Computed values

| Compound | Symmetry | System | Theory | Volume change on inserting one Li atom [Å^3] | Change in total magnetic moment of the cell on adding one Li atom [μB] |
|---|---|---|---|---|---|
| ordered InAs0.75P0.25 | P-43m, #215 | Li interstitial | r2SCAN+rVV10 | 16.3 | 0.00 |
| monoclinic ZrO2 | - | Li interstitial | r2SCAN | 3.8 | 0.00 |